K2Mg(CO3)2 (R-3m) by optB86b-vdW → net spin moment 0.00 μB per atom
BaCo2P2 (I4/mmm) by r²SCAN+rVV10 (remark: the magnetic order is undecided) → net spin moment 0.20 μB per atom